Calculated properties

formula; space group; system; method; result
calcium nitride (Ca2N); R-3m, rhombohedral; +1.5% biaxial strain parallel to (0001); PBE+D3(BJ); "near-Fermi-level density of states (DOS, window half-width ≈ 0.2 eV) 0.311 states/eV per atom; Fermi velocity averaged over the Fermi surface 4.479 10⁵ m/s"
rubidium palladium fluoride (Rb2PdF6); Fm-3m, cubic; -; HSE06 hybrid DFT; calculated smallest direct gap 4.529 eV